{"compound": "Zr5RuFe4", "space_group": "P4/mmm", "system": "(110) surface, 8.9 Å film", "method": "DFT (r2SCAN)", "remark": "doubtful", "specific surface energy [J m-2]": 1.91}
{"compound": "(101) tetragonal Zr4RuRh surface", "space_group": "P4/mmm, #123", "system": "6.2 Å film", "method": "optB88-vdW", "remark": "doubtful: it includes the strain energy of another functional's geometry", "specific surface energy [J m-2]": 2.01}
{"compound": "NiAgCu2Al6", "space_group": "P3m1", "system": "(11-20) surface, 4.1 Å film", "method": "hybrid DFT (HSE06)", "remark": "doubtful: it includes the strain energy of another functional's geometry", "specific surface energy [J m-2]": 1.13}
{"compound": "(11-20) hexagonal SrCuGe surface", "space_group": "P6_3/mmc, #194", "system": "8.3 Å film", "method": "hybrid DFT (HSE06)", "remark": "doubtful: it includes the strain energy of another functional's geometry", "specific surface energy [J m-2]": 0.96}
{"compound": "(110) tetragonal Ir8Cu surface", "space_group": "I4/mmm, #139", "system": "5.7 Å film", "method": "PET-OMAD-S (machine-learned potential)", "specific surface energy [J m-2]": 3.03}
{"compound": "LaPd2SbP", "space_group": "P4/nmm", "system": "(100) surface, 4.5 Å film", "method": "MS-B86bl", "remark": "doubtful: it includes the strain energy of another functional's geometry", "specific surface energy [J m-2]": 0.80}
{"compound": "Mg5Sc3", "space_group": "I4/mmm", "system": "(100) surface, 12.6 Å film", "method": "hybrid DFT (HSE06)", "remark": "doubtful: it includes the strain energy of another functional's geometry", "specific surface energy [J m-2]": 1.03}
{"compound": "(11-20) trigonal Mn2Rh3Ge surface", "space_group": "P-3m1, #164", "system": "4.2 Å film", "method": "DFT-PBEsol", "specific surface energy [J m-2]": 2.00}